We ran PET-OMat-S+D3(BJ) (machine-learned potential) on the (10-10) surface of Mg3SSe2 [P-3m1] (6.6 Å film) and found that its specific surface energy is 1.28 J m⁻². When the (11-20) surface of Zr2InC MAX phase [P63/mmc] (8.3 Å film) is calculated with r2SCAN+rVV10 (remark: doubtful: it includes the strain energy of another functional's geometry), the specific surface energy is 2.32 J m⁻².